Computed values

LaYRhCu [Amm2] by r2SCAN meta-GGA → Vzz at the Rh nucleus 6.04 ×10²¹ V/m², EFG asymmetry parameter η at the Rh site 0.66, Vzz at the Cu nucleus -4.52 ×10²¹ V/m², EFG asymmetry parameter η at the Cu site 0.03, magnitude of CQ(Cu) 24.0 MHz, highest ν_NQR(Cu) 12.0 MHz
Tl3VCl7 [Cm] by r²SCAN+U+rVV10 → nearest-neighbour V–Cl distance 2.28 Å, nearest-neighbour Tl–Cl distance 2.77 Å
BaCa2Se3 [P-3m1] by r²SCAN+rVV10 → V/N 29.0 Å³ per atom
ScMn2B2 [I4/mmm] by r2SCAN meta-GGA → modulus of rigidity (G) 121 GPa, modulus of elasticity in tension 283 GPa, ν 0.17, volumetric mass density 5.33 g/cm^3, K 143 GPa, universal anisotropy index A^U 0.71
Mg2C3 [Pnnm] by r2SCAN meta-GGA → m*_DOS (electrons) 0.92 m_e, CB effective density of states at 300 K 2.2e+19 per cm³, E_CB2 − E_CB1 0.00 eV, hole mass 1.2 m_e, hole density-of-states effective mass 2.9 m_e, hole effective density of states (Nv) at 300 K 1.2e+20 per cm³
BaSr2Mn2Si4O14 [C2] by r²SCAN+U → hole effective density of states (Nv) at 300 K 1.1e+21 per cm³, energy separation to the next valence band of the same spin 0.01 eV, ΔE to VB top of opposite spin 0.69 eV
C8H10N4O4 [P-1] by r²SCAN+rVV10 → valence-band separation Ev1 − Ev2 0.00 eV
Hf2AlC [R-3m] by r2SCAN meta-GGA → magnitude of CQ(Al) 19.5 MHz, highest ν_NQR(Al) 5.84 MHz, Vzz at the C nucleus 0.15 ×10²¹ V/m², EFG asymmetry parameter η at the C site 0.00